1. ZrN in No. 225, freestanding 1.83-nm-thick (100)-oriented thin film, thickness of 8 atomic planes: DFT-r2SCAN (remark: this method missed its lab check on elements' work functions) WF 2.11 eV
2. lone Al atom on free-standing graphene with a N–O alternately co-doped double vacancy (4 rim atoms substituted), as adsorbed, periodic sheet model with 70 atoms: r²SCAN+rVV10 WF, atom side 3.96 eV
3. one Ni atom on a perfect, vacancy-free 1H-TaS₂ ML sheet (freestanding), as adsorbed, periodic sheet model with 48 atoms: rev-vdW-DF2 WF, atom side 5.91 eV
4. TaN in No. 187, isolated [21̄1̄0] wire in vacuum, 1.14 nm in diameter,, wire stoichiometry Ta₁₄N₁₄, 28 atoms in the 1D unit cell: PBEsol on rescaled r²SCAN geometries (remark: this method missed its lab check on elements' work functions) WF 4.55 eV